Simulation summary

compound & symmetry & system & method & remark & highest optical phonon frequency at Γ [cm-1] \\
\hline
trigonal CaLa2Te3 & P-3m1, no. 164 & [0001]–[1-100] shear strain: +5.4% & HSE & without LO-TO splitting & 201 \\